Computed values

Within r2SCAN, the point defect Os(Al) in cubic aluminium (Al) [Fm-3m, no. 225] is found to have a μ(Os) of 0 μ_B, a defect relaxation volume of -8.6 Å^3 and a minimum Os-Al distance of 2.76 Å.